DFT results

SrTa4O6 in P4/mmm, no. 123 by r²SCAN → root-mean-square Fermi velocity 5.58 10⁵ m/s, plasma frequency along a 3.49 eV, plasma frequency along b 3.49 eV, plasma frequency along c 2.87 eV